Compound & Symmetry & System & Method & Remark & Result & experiment \\
\hline
Sc2Te3 & Fddd & (100) surface, 6.1 Å film & HSE06 & - & conduction band minimum below the vacuum level 4.11 eV & - \\
MgBeSi$_{2}$As$_{4}$ & I-4, No. 82 & V$_{Si}^{0}$ (site 2 of 2), 64 atoms per supercell, pure elements as reference & r2SCAN+D4 & - & defect formation energy 4.06 eV & - \\
MgC$_{2}$ & P4$_{2}$/mnm, No. 136 & Ir$_{Mg}$, substitution level 1/16 & mTASK & - & net spin magnetization integrated over the cell 0.990 μ_B; maximum local spin moment 0.871 μ_B & - \\
Co$_{2}$Pd$_{2}$Ni$_{3}$ & Imm2, No. 44 & - & EAM (force field) & - & shear modulus (VRH average) 53.63 GPa; isotropic Young's modulus in the Voigt–Reuss–Hill (VRH) scheme 144.7 GPa; Poisson's ratio (Voigt–Reuss–Hill average) 0.349; longitudinal wave speed c$_{L}$ in a polycrystal 4.857 km/s; polycrystalline transverse sound velocity 2.341 km/s; Debye temperature from elastic constants 339.5 K & - \\
LiSrBO$_{3}$ & P2$_{1}$/c, No. 14 & Si$_{B}$, substitution level 1/4 & PBEsol & doubtful & calculated maximum gap around the Fermi energy 1.570 eV & LiSrBO3 (P21/c): optical gap = 5.81 eV (powder, sol-gel phosphor host, Gd-doped samples studied, diffuse reflectance) \\
(11-20) CoRhF$_{6}$ surface & R-3, No. 148 & 9.9 Å thick & r2SCAN+rVV10 & - & conduction band minimum below the vacuum level 7.55 eV & - \\
LiNa$_{2}$F$_{4}$ & Fd-3m, No. 227 & - & AM05 & - & density of electronic states g(E) within roughly 0.4 eV on either side of the Fermi level 1.938 states/eV per atom & - \\
MnFe$_{3}$PtNi$_{3}$ & P4mm, No. 99 & - & PBEsol & - & K$_{0}$ 198 GPa & - \\